DFT results

crystal & space group & method & V/N [Å3/atom] \\
\hline
tungsten oxide W$_2$O$_5$ & P2/m, No. 10 & r2SCAN+U & 13.4 \\
francium plutonium chloride FrPu$_2$Cl$_6$ & C2/m, No. 12 & r2SCAN+rVV10 & 37.6 \\